First-principles data

Crystal; Space group; Method; Result; measured
Nb2Se6Sn; P-3m1, #164; rev-vdW-DF2; "elastic constant C33 41.62 GPa; elastic constant C44 12.42 GPa; Poisson's ratio (Hill average) 0.238"; -
Ag2PdY3; P-3m1, #164; GGA-PBEsol; "elastic constant C33 135.2 GPa; elastic constant C44 30.51 GPa; Poisson's ratio (Hill average) 0.330; longitudinal speed of sound in a polycrystal 4.162 km/s; transverse speed of sound in a polycrystal 2.099 km/s; elastic Debye temperature 249.3 K"; -
ordered Ta0.5Nb0.5C; I4_1/amd, #141; GGA-PBEsol; "elastic constant C33 758.5 GPa; elastic constant C44 183.5 GPa; Poisson's ratio (Hill average) 0.219; longitudinal speed of sound in a polycrystal 7.543 km/s; transverse speed of sound in a polycrystal 4.526 km/s; elastic Debye temperature 670.6 K"; -
BaMgAl3; I-4m2; HSE; "elastic constant C33 91.50 GPa; elastic constant C44 49.06 GPa; Poisson's ratio (Hill average) 0.186; longitudinal speed of sound in a polycrystal 5.518 km/s; transverse speed of sound in a polycrystal 3.426 km/s; elastic Debye temperature 384.3 K"; -
ordered K0.5Na1.5Te; P-4m2, #115; GGA-PBEsol; "elastic constant C33 31.05 GPa; elastic constant C44 6.60 GPa; Poisson's ratio (Hill average) 0.306; longitudinal speed of sound in a polycrystal 3.182 km/s; transverse speed of sound in a polycrystal 1.681 km/s; elastic Debye temperature 171.0 K"; -
MgScZr; P3m1, #156; HSE; "elastic constant C33 142.9 GPa; elastic constant C44 31.06 GPa; Poisson's ratio (Hill average) 0.246; longitudinal speed of sound in a polycrystal 5.365 km/s; transverse speed of sound in a polycrystal 3.115 km/s; elastic Debye temperature 357.0 K"; -
Al2CuSe4; I-42m, #121; r²SCAN; "elastic constant C33 66.80 GPa; elastic constant C44 28.47 GPa; Poisson's ratio (Hill average) 0.295"; -
AlO4P; I-4, #82; GGA-PBEsol; "elastic constant C33 59.95 GPa; elastic constant C44 15.41 GPa; Poisson's ratio (Hill average) 0.088; longitudinal speed of sound in a polycrystal 4.680 km/s; transverse speed of sound in a polycrystal 3.146 km/s; elastic Debye temperature 407.8 K"; AlO4P (α-quartz type, P3121): Poisson's ratio = 0.09 (298 K, Hill average from single-crystal constants, ultrasonic pulse), longitudinal speed of sound = 5.29 km/s (298 K, Hill average from single-crystal constants, ultrasonic pulse), transverse speed of sound = 3.55 km/s (298 K, Hill average from single-crystal constants, ultrasonic pulse), Debye temperature = 492.5 K (298 K, from elastic constants, ultrasonic pulse)
In3Ir2Zr3; P-62m, #189; GGA-PBEsol; "elastic constant C33 166.5 GPa; elastic constant C44 80.89 GPa; Poisson's ratio (Hill average) 0.306; longitudinal speed of sound in a polycrystal 4.569 km/s; transverse speed of sound in a polycrystal 2.414 km/s; elastic Debye temperature 297.5 K"; -
FeLaSi3; I4mm, #107; HSE12s; "elastic constant C33 227.3 GPa; elastic constant C44 73.15 GPa; Poisson's ratio (Hill average) 0.246; longitudinal speed of sound in a polycrystal 6.368 km/s; transverse speed of sound in a polycrystal 3.697 km/s; elastic Debye temperature 479.2 K"; -
GaGeTi4; P-6m2, #187; GGA-PBEsol; "elastic constant C33 242.6 GPa; elastic constant C44 74.53 GPa; Poisson's ratio (Hill average) 0.269; longitudinal speed of sound in a polycrystal 6.296 km/s; transverse speed of sound in a polycrystal 3.539 km/s; elastic Debye temperature 471.5 K"; -
scheelite-type O4ScV; I4_1/a, #88; r²SCAN; "elastic constant C33 239.6 GPa; elastic constant C44 50.05 GPa; Poisson's ratio (Hill average) 0.364; longitudinal speed of sound in a polycrystal 7.606 km/s; transverse speed of sound in a polycrystal 3.515 km/s; elastic Debye temperature 538.7 K"; -